Calculated properties

According to r2SCAN meta-GGA, an aluminum-for-boron substitution (site 2 of 2) in monoclinic InB₄Sb₅ in Cm, No. 8 (1-in-12 replacement) has a near-Fermi-level density of states (DOS, window half-width ≈ 0.4 eV) of 0.079 states/eV per atom.